Simulation summary

At the r2SCAN with semicore states level, a Ga atom (bonded to 4 O at 1.82 to 1.89 Å) (the highest in coupling of 4 such) in glassy Ga2O3 (undefected host, quenched structure no. 8) (remark: such values missed their lab check; a learned potential made the glass) shows a ⁷¹Ga QCC (C_Q) of 20.4 MHz. According to r2SCAN with semicore states, a Ga atom (bonded to 4 O at 1.82 to 1.88 Å) (the 3rd highest in coupling of 3 such) in amorphous oxide of Ga and Zn in the atomic ratio 1:1 (undefected host, quenched structure no. 5) (remark: such values missed their lab check; a learned potential made the glass) has a ⁷¹Ga QCC (C_Q) of -10.2 MHz. At the r2SCAN level, a Ga atom (bonded to 5 O; 3.29 Å from the defect) at an O vacancy with one H 3.3 Å away (charge -1; as H on metal; the missing O was bonded to 3 In and 1 Zn; the metals nearest to the vacant site are In at 1.7 Å, In at 2.1 Å, In at 2.5 Å, In at 2.7 Å and Zn at 3.7 Å) in amorphous In-Ga-Zn-O (In:Ga:Zn = 3:1:2) (remark: such values missed their lab check; a learned potential made the glass; it may ionize in a larger cell; metals trap two of the electrons, and in HSE06 such forms are almost never as stable as charge +1) shows a ⁷¹Ga QCC (C_Q) of 10.8 MHz and a quadrupolar asymmetry of 0.68. According to LAK on r2SCAN geometries, a Ga atom (bonded to 5 O at 1.86 to 2.25 Å) in amorphous In-Ga-Zn-O (In:Ga:Zn = 2:1:3) (undefected host, quenched structure no. 4) (remark: such values missed their lab check; a learned potential made the glass) has a ⁷¹Ga QCC (C_Q) of -12.0 MHz. At the HSE06 on r2SCAN geometries level, a Ga atom (bonded to 5 O; to 6 O without the defect; 2.38 Å from the defect) at an O vacancy (charge +2; the missing O was bonded to 3 Ga; nearest metals Ga at 2.4 Å, Ga at 2.8 Å, Ga at 2.9 Å, Ga at 3.2 Å and Ga at 3.3 Å) in amorphous In-Ga-Zn-O (In:Ga:Zn = 1:4:1) (remark: such values missed their lab check; a learned potential made the glass; includes a lasting rearrangement of the glass; the sign means little, as η is near 1) shows a ⁷¹Ga QCC (C_Q) of 21.7 MHz. At the HSE06 on r2SCAN geometries level, a Ga atom (bonded to 5 O; 2.48 Å from the defect) at an O vacancy holding two H (charge +2; as one H on metal and a hydroxyl; the missing O was bonded to 2 Ga and 1 Zn; nearest metals Zn at 1.7 Å, Ga at 1.8 Å, Ga at 3.1 Å, Ga at 3.3 Å and Ga at 3.3 Å) in amorphous oxide of Ga and Zn in the atomic ratio 2:1 (remark: such values missed their lab check; a learned potential made the glass; includes a lasting rearrangement of the glass) shows a ⁷¹Ga QCC (C_Q) of 19.2 MHz. At the HSE06 on r2SCAN geometries level, a Ga atom (bonded to 4 O; 3.41 Å from the defect) at an O vacancy holding one H (charge +1; as H on metal; the missing O was bonded to 1 In and 2 Zn; nearest metals Zn at 1.9 Å, Zn at 1.9 Å, In at 2.8 Å, Ga at 3.2 Å and Ga at 3.4 Å) in amorphous In-Ga-Zn-O (In:Ga:Zn = 1:1:2) (remark: such values missed their lab check; a learned potential made the glass) shows a ⁷¹Ga QCC (C_Q) of -9.3 MHz. At the LAK on r2SCAN geometries level, a Ga atom (bonded to 4 O; 3.80 Å from the defect) at an O vacancy (charge 0; the missing O was bonded to 2 In and 1 Ga; nearest metals In at 1.7 Å, Ga at 1.8 Å, In at 2.6 Å, Zn at 3.7 Å and Ga at 3.8 Å) in amorphous In-Ga-Zn oxide (In:Ga:Zn = 10:1:1) (remark: such values missed their lab check; a learned potential made the glass) shows a ⁷¹Ga QCC (C_Q) of 15.0 MHz. According to HSE06 on r2SCAN geometries, a Ga atom (bonded to 4 O; 3.59 Å from the defect) at interstitial H (charge -1; as H on metal; nearest metals Zn at 1.7 Å, Ga at 1.7 Å, Zn at 2.5 Å, Ga at 2.9 Å and Ga at 3.1 Å) in amorphous oxide of Ga and Zn in the atomic ratio 5:1 (remark: such values missed their lab check; a learned potential made the glass; usually not the lowest form at this charge) has a ⁷¹Ga QCC (C_Q) of 20.6 MHz. According to LAK on r2SCAN geometries, a Ga atom (bonded to 4 O; 3.04 Å from the defect) at an O vacancy with one H 3.2 Å away (charge -1; as H on metal; the missing O was bonded to 3 In and 1 Ga; the metals nearest to the vacant site are Zn at 1.4 Å, In at 1.8 Å, In at 2.3 Å, Ga at 3.0 Å and Ga at 3.5 Å) in low-density a-InGaZnO4 (ρ = 5.53 g/cm³) (remark: such values missed their lab check; a learned potential made the glass; metals trap two of the electrons, and in HSE06 such forms are almost never as stable as charge +1; includes a lasting rearrangement of the glass) has a ⁷¹Ga QCC (C_Q) of -7.1 MHz. According to HSE06 on r2SCAN geometries, a Ga atom (bonded to 4 O; 3.42 Å from the defect) at an O vacancy (charge 0; the missing O was bonded to 3 In; nearest metals In at 1.9 Å, In at 1.9 Å, In at 2.5 Å, In at 3.0 Å and Ga at 3.4 Å) in amorphous In-Ga-Zn-O (In:Ga:Zn = 3:2:1) (remark: such values missed their lab check; a learned potential made the glass) has a ⁷¹Ga QCC (C_Q) of 17.3 MHz. According to r2SCAN, a Ga atom (bonded to 4 O; 3.83 Å from the defect) at an O vacancy holding one H (charge +1; as H on metal; the missing O was bonded to 1 In and 2 Ga; nearest metals Ga at 1.9 Å, In at 2.3 Å, Ga at 2.8 Å, In at 3.5 Å and In at 3.6 Å) in amorphous oxide of In and Ga in the atomic ratio 1:1 (remark: such values missed their lab check; a learned potential made the glass) has a ⁷¹Ga QCC (C_Q) of 22.4 MHz and a quadrupolar asymmetry of 0.25. According to r2SCAN with semicore states, a Ga atom (bonded to 4 O at 1.81 to 1.92 Å) in amorphous oxide of In and Ga in the atomic ratio 1:5 (undefected host, quenched structure no. 8) (remark: such values missed their lab check; a learned potential made the glass) has a ⁷¹Ga QCC (C_Q) of 22.4 MHz. At the HSE06 on r2SCAN geometries level, a Ga atom (bonded to 4 O; to 5 O without the defect; 3.93 Å from the defect) at an O vacancy (charge +2; the missing O was bonded to 2 In and 1 Ga; nearest metals Ga at 1.9 Å, In at 2.5 Å, In at 2.8 Å, In at 3.2 Å and In at 3.6 Å) in amorphous oxide of In and Ga in the atomic ratio 2:1 (remark: such values missed their lab check; a learned potential made the glass; includes a lasting rearrangement of the glass) shows a ⁷¹Ga QCC (C_Q) of -14.5 MHz. At the r2SCAN with semicore states level, a Ga atom (bonded to 4 O at 1.81 to 1.91 Å) in amorphous In-Ga-Zn oxide (In:Ga:Zn = 1:2:1) (defect-free, quenched sample 6) (remark: such values missed their lab check; a learned potential made the glass) shows a ⁷¹Ga QCC (C_Q) of 20.1 MHz. According to HSE06 on r2SCAN geometries, a Ga atom (bonded to 4 O; 3.65 Å from the defect) at an O vacancy holding one H (charge +1; as H on metal; the missing O was bonded to 1 Ga and 2 Zn; nearest metals Ga at 1.8 Å, Zn at 1.9 Å, Zn at 2.6 Å, Zn at 3.4 Å and Ga at 3.4 Å) in amorphous oxide of Ga and Zn in the atomic ratio 1:2 (remark: such values missed their lab check; a learned potential made the glass) has a ⁷¹Ga QCC (C_Q) of 19.8 MHz.